Simulation summary

V3MoW (space group Cmcm) / r²SCAN / mean interatomic distance between molybdenum and its 8 nearest neighbouring atoms: 2.640 angstrom
ordered V3Mo0.5W1.5 (space group Amm2) / r²SCAN / mean interatomic distance between molybdenum and its 8 nearest neighbouring atoms: 2.641 angstrom